formula	symmetry	case	expt.	method	remark	electron affinity χ [eV]
BiSb3Te6	-	(010)-oriented film, about 8 Å thick (on the ordered crystal's own axes), with Se for the outermost Te	-	TASK	-	3.93
ordered Mg0.2Cd0.8O(100) surface	I-4, #82	3.9 Å film	-	r²SCAN	-	4.84
RhSbO4(110) surface	I41md, #109	11.6 Å film	-	HSE	-	5.30
ReSTe	P-1, #2	two-dimensional structure, 1 layer	-	rVV10	-	4.22
zinc-blende CdSe(110) surface	-	10.8 Å film	CdSe (wurtzite, P63mc): electron affinity = 4.95 eV (300 K)	GGA-PBEsol	-	4.44
CaSiN2(110) surface	I-42d, #122	9.2 Å film	-	HSE	-	1.29
ZrSn3Se8	P2/m	sheet, 1 layer	-	SOGGA	-	5.74
ordered CdSe0.75Te0.25(11-20) surface	R3m, #160	8.7 Å film	-	HSE	-	3.96
Tl2Te3	C2/c	(010) surface, 9.7 Å film	-	r²SCAN	-	3.78
NbLi2O3(010) surface	C2/m, #12	8.8 Å film	-	HSE	-	2.36
Ga2BP3	P3m1	(11-20) surface, 7.3 Å film	-	r²SCAN	-	4.40
ordered In0.5Al0.5S(100) surface	I4/mcm, #140	3.9 Å film	-	r²SCAN+D4	-	5.00
InCuS2	-	(010)-oriented film, about 8 Å thick (on the ordered crystal's own axes)	-	HSE	-	4.02
Sn2CaTe3	-	(001)-oriented film, about 13 Å thick ({110} on the underlying cubic axes)	-	r²SCAN	-	4.53
Al2NP(110) surface	Pmc21, #26	9.0 Å film	-	GGA-PBEsol	-	3.58
W2Ca2N5(110) surface	C2/m, #12	14.0 Å film	-	GGA-PBEsol	-	1.87
TiTl2O3(100) surface	Pnma, #62	6.3 Å film	-	GGA-PBEsol	-	2.52
PtSnS2Se2	Cm, #8	two-dimensional structure, 2 layers	-	optB86b-vdW	doubtful	4.72
ScY2N3(11-20) surface	P-3m1, #164	6.7 Å film	-	r²SCAN+SOC	-	1.65
MgRbSbBr6(11-20) surface	P312, #149	14.1 Å film	-	r²SCAN	-	3.85
K2S3(100) surface	Cmc21, #36	10.8 Å film	-	r²SCAN	-	3.14
LiCrSe2	P-3m1	(10-10) surface, 9.5 Å film	-	MS0	-	4.84
BiSb2GaTe6	Cm, #8	two-dimensional structure, 3 layers	-	HSE03	-	4.30
IrNaS2(10-10) surface	P-3m1, #164	15.7 Å film	-	HSE	-	3.90
B3NPAs(010) surface	Cm, #8	4.4 Å film	-	r²SCAN+D4	-	5.09
pyrite-type SiN2(110) surface	-	6.3 Å film	-	WC	-	4.89
chalcopyrite GaCuSe2(110) surface	-	7.9 Å film	GaCuSe2 (I-42d): electron affinity = 4 eV	GGA-PBEsol	-	4.07
LiFeSi2O6	C2/c	(110) surface, 12.6 Å film	-	r²SCAN+rVV10	not the ground state	5.48
ordered ZnS0.2Se0.4Te0.4(100) surface	I-4m2, #119	4.1 Å film	-	HSE	-	3.04
AlMg2NaS4(100) surface	I-42m, #121	15.0 Å film	-	OFR2	-	3.61
SnScO2(11-20) surface	R-3m, #166	6.4 Å film	-	HSE	-	3.43
TaGaO4(100) surface	C2/m, #12	12.0 Å film	-	HSE03	-	2.50